compound	case	functional	remark	net growth per cycle of ruthenium at a deposition temperature of 200 °C [atoms/nm²]
thermal ALD of Ru on Ru(0001) from Ru3(CO)12, then N2H4	doses: 10 Pa for 2 s then 100 Pa for 10 s, with 5 s purges	a mean-field microkinetic model on r2SCAN+rVV10//rev-vdW-DF2 (worse than guessing on published processes)	this model missed its lab check; the model has no sink for the precursor's carbon, so any that stays limits growth; unlimited, CVD-like growth from an endless supply of gas	86